Computed values

At the HISS level, a Ge dangling bond (backed by two Si and one Ge) near the interface of SiO2 on relaxed Si0.75Ge0.25(001) (1.4 Å into the Si0.75Ge0.25 from interface 1, total charge 0, reaction: Ge• + H2O → Ge-OH + H) (remark: one path at one site in one model; the bonds that change differ from those named; the released atom ends up bonded, not free; more than one step, with one saddle converged; not checked against measurements) shows an energy of the transition state with respect to the neutral dangling bond plus free H2O of 2.18 eV.
According to r2SCAN, Mg substituted on the Al site at the Al3Sc (L1₂) Σ11 (113)[1-10] symmetric tilt boundary (0.9 solute atoms per nm²) has a closest Mg-Al approach of 2.93 angstrom, a closest Mg-Sc approach of 2.94 angstrom, a Bader charge of the Mg solute of 1.32 e and a grain boundary expansion relative to the clean boundary, measured along the boundary normal of 0.02 angstrom.
At the r2SCAN level, an O atom (bonded to 2 In, 1 Ga and 1 Zn; 3.44 Å from the defect) at interstitial H (charge +1; as a hydroxyl; nearest metals Zn at 2.3 Å, In at 2.4 Å, Ga at 2.6 Å, In at 2.6 Å and Ga at 2.8 Å) in a-InGaZnO (In:Ga:Zn = 1:2:1) (remark: not checked against measurements; a learned potential made the glass; without the cell's charged background, about 0.2 eV higher per unit of positive charge; with the core hole its sign may differ) shows a ΔE_B(O 1s, initial state) with respect to the pristine-film O average of 0.31 eV and a defect-induced initial-state shift in the O 1s binding energy of the same atom of 0.13 eV.
At the r²SCAN+rVV10 level, SiH3(NiPr2) adsorbed on bare Cu(100) (coverage 0.99 per nm², intact) (remark: at best metastable, as a reacted form is lower in r2SCAN+rVV10) shows a d_min(Si_ads-Cu_surf) of 2.38 angstrom, a d_min(N_ads-Cu_surf) of 2.36 angstrom, a d_min(H_ads-Cu_surf) of 1.59 angstrom, a maximum adsorption-induced Si–H bond length change of 0.231 angstrom, a maximum adsorption-induced Si–N bond length change of 0.085 angstrom and a maximum adsorption-induced C–N bond length change of 0.035 angstrom.
At the r2SCAN level, Al on Ga's site next to Li on Ga's site in wurtzite GaN (P63mc) (net spin 2 μB at charge 0 and 1 μB at charge -1) (remark: this method missed its lab check) shows an acceptor level (−/0) above E_v of 0.26 eV and an acceptor level (−/0) below E_c of 2.11 eV.
According to r²SCAN+rVV10, Co_3/H:Ge(100)-(2×1), each dimer atom singly H-capped (lowest form found, including any reaction with the surface) (remark: this method missed its lab check; an atom lies within the surface; includes the cost of raising sunken adatoms to the surface; it reacts with the surface, and a lower structure may well be missing) has a binding energy per atom relative to isolated adatoms (positive = bound) of 0.75 eV.
At the HSE06 on r²SCAN geometries level, a Ga atom (bonded to 4 O; 3.48 Å from the defect) at interstitial H (charge +1; as a hydroxyl; nearest metals Ga at 2.5 Å, Zn at 2.6 Å, Zn at 2.7 Å, Ga at 2.8 Å and Zn at 3.0 Å) in amorphous Ga-Zn oxide (Ga:Zn = 1:2) (remark: such values missed their lab check; a learned potential made the glass; includes a lasting rearrangement of the glass) shows a ⁷¹Ga C_Q of 12.7 MHz.
At the HSE06 level, a C atom occupying a B lattice site next to a C atom occupying a B lattice site in cubic boron nitride (charge +1, spin 1/2, about Cs symmetry, nucleus: B with 4 N at 1.55 to 1.60 Å, 2.56 Å from the atom with the most spin, mean of 2 alike) (remark: in a test radical the isotropic part was over 25% off the all-electron value) shows an isotropic component of the boron-11 hyperfine interaction of 5.39 MHz and an A_dip(¹¹B) (A∥ = A_iso + 2A_dip) of 1.23 MHz.